DFT-r2SCAN gives GaIr₂Ni₄Si in #115 an absorption cross section per unit volume of a small sphere in water from 400 to 700 nm of 14 μm²/μm³ and an absorption cross section per unit volume of a small sphere in water from 700 to 1350 nm of 4.1 μm²/μm³. DFT-r2SCAN gives V5Mn6Al in Immm a ħω_p of 3.26 eV, an rms Fermi velocity ⟨v_F²⟩^(1/2) of 3.38 ×10⁵ m/s, a resistivity–mean free path product (ρλ) of 17.7 ×10⁻¹⁶ Ω m², a lowest Drude plasma frequency of 2.79 eV, a largest principal plasma frequency of 3.48 eV and a resistivity–mean free path product along the best axis of 16.2 ×10⁻¹⁶ Ω m². DFT-r2SCAN gives GaIr₂Y₄ in #166 a number of 4d electrons per yttrium atom in filled states of 2.0, a normalized first moment of the occupied Y 4d projected density of states about EF of -2.23 eV, a number of 5d electrons per iridium atom in filled states of 8.1, a normalized first moment of the occupied Ir 5d projected density of states about EF of -2.56 eV, a number of 4s electrons per gallium atom in filled states of 1.2 and a normalized first moment of the occupied Ga 4s projected density of states about EF of -6.35 eV. r²SCAN+SOC gives Cs₂CdBr₄ (cesium tetrabromocadmate) in #62 a valence-band spin splitting of 0.00 meV, a valence-band linear Rashba/Dresselhaus spin-splitting coefficient of 0.00 eV Å, a spin-orbit-induced spin splitting in the conduction band of 0.00 meV and a SOC-induced spin-splitting parameter α (conduction band) of 0.00 eV Å. DFT-r2SCAN predicts that Nb₂Ta₈Hf in #12 has a ħω_p of 6.01 eV, an rms Fermi velocity ⟨v_F²⟩^(1/2) of 4.38 ×10⁵ m/s, a resistivity–mean free path product (ρλ) of 6.29 ×10⁻¹⁶ Ω m², a lowest Drude plasma frequency of 5.17 eV, a largest principal plasma frequency of 7.19 eV and a resistivity–mean free path product along the best axis of 4.35 ×10⁻¹⁶ Ω m². GW (G₀W₀@r²SCAN) gives HfCuKS₃ in #63 a Z(VBM) of 0.72 and a spectral weight of the quasiparticle peak at the CBM of 0.77. DFT-r2SCAN predicts that ordered Na₀.₂₅Li₀.₇₅ZnF₃ in #204 has an Eg (r2SCAN, no SOC) of 4.81 eV. DFT-r2SCAN gives Hf2GeN in P63/mmc (remark: metallic, and in good metals electrons carry most of the heat) an electronic heat conductivity λe at room temperature by the Wiedemann–Franz–Lorenz law of 38 W/m·K, a Pugh's ratio B/G of 2.03, a longitudinal wave velocity of 4.97 km/s, a S-wave velocity VS of 2.71 km/s, an average elastic wave velocity vm of 3.02 km/s, a characteristic Debye temperature Θ of 363 K and a lower limit of lattice thermal conductivity of 0.94 W/m·K. DFT-r2SCAN predicts that Sr3Ac2N4 in C2/m has a wavelength of the reflectance dip of 650 nm and a dip reflectivity R_dip of 25 %. DFT-HSE06 predicts that Bi₃TiNbO₉ (bismuth titanium niobate) in #107 has a calculated energy band gap of 3.0 eV. In the lab, Bi3TiNbO9 (Cmc21) shows a band gap of 3.1 eV. r²SCAN+rVV10 predicts that CeTlH₂Br₈ in #2 has a closest H–Br contact distance of 1.48 Å, a closest Ce–Br contact distance of 2.76 Å and a closest Tl–Br contact distance of 2.91 Å. DFT-r2SCAN predicts that Cu3Ag in C2/c has an imaginary part of the interband dielectric function at 3 eV of 6.1 and an imaginary part of the interband dielectric function at 5 eV of 4.9.